{"compound": "In5Bi2Te", "space_group": "I4/mcm", "system": "(112) surface", "method": "r2SCAN+rVV10", "vacuum work function [eV]": 4.20}
{"compound": "PbInTe2", "space_group": "R-3m", "system": "(11-26) surface", "method": "r2SCAN+rVV10", "vacuum work function [eV]": 4.29}
{"compound": "MgZn2-type YTc2", "system": "(0001) slab", "method": "r2SCAN+rVV10", "vacuum work function [eV]": 2.80}
{"compound": "ZrB12", "space_group": "Fm-3m", "system": "(110) surface", "method": "r2SCAN+rVV10", "vacuum work function [eV]": 4.08}
{"compound": "MoPd4", "space_group": "#166", "system": "(0001) slab", "method": "r2SCAN+rVV10", "vacuum work function [eV]": 5.44}
{"compound": "L21 Co2TaAl", "system": "(331) slab", "method": "r2SCAN", "vacuum work function [eV]": 4.50}
{"compound": "Mn13Fe2", "space_group": "P-1", "system": "(10-1) surface", "method": "r2SCAN", "vacuum work function [eV]": 3.63}
{"compound": "Ti3Rh2Cd3", "space_group": "P4/mmm", "system": "(001) surface", "method": "r2SCAN", "vacuum work function [eV]": 3.84}